Simulation summary

Compound; System; Method; Remark; BE(Hf 4f7/2) relative to E_vac of the surface prior to adsorption (single-line experimental calibration) [eV]
HfO2(001) (monoclinic, clean surface); "surface Hf atom (bonded to 4 O, and to S of the adsorbate; 0.8 Å below the adsorbate-free surface's top heavy atom) beside reacted H2S (split into SH (on Hf) and H (on O)), adsorbed at a surface density of 0.95 × 10¹⁴ per cm²"; PBEsol ΔSCF on r²SCAN+rVV10 geometries; "its lab check passed, but had no case like this; the surface is metastable, as it has a lower form; its calibration, in a metal, may not carry over; other products may be lower; less sure for a transition metal in a compound"; 21.58